DFT results

HSEsol run on AsPV2O8 (space group Amm2) finished: net magnetic moment = 0.33 μB/atom
PBEsol run on zinc diphosphide (ZnP2) (space group P41212), (001) facet, 4.6 Å film finished: surface energy = 0.61 J/m2
SCAN run on Co6MoW (space group P-6m2) finished: density of states within about 0.4 eV of the Fermi level = 0.652 states/eV per atom, spin polarisation near the Fermi level = 5.00 %, largest spin moment on one atom = 0.859 μB
PBE+D3(BJ) run on WTaS2Se2 (space group P-6m2) finished: lattice constant a = 3.284 Å, lattice constant c = 12.41 Å
LDA run on magnesium silicon nitride (MgSiN2), (110)-oriented film, about 10 Å thick (on the ordered crystal's own axes) finished: ionization energy = 5.45 eV
PBEsol run on Ti2Nb2CN3 (space group I4/mmm) finished: formation energy = -1.40 eV/atom
r2SCAN+D3(BJ)-ATM run on Ga2AsSb(11-20) surface (space group P3m1), 4.2 Å film finished: surface energy = 0.53 J/m2
r²SCAN run on RuTiO4(010) surface (space group Cmmm), 13.2 Å film finished: density of states within about 0.2 eV of the Fermi level = 0.325 states/eV per atom, spin polarisation near the Fermi level = -87.07 %, largest spin moment on one atom = 1.115 μB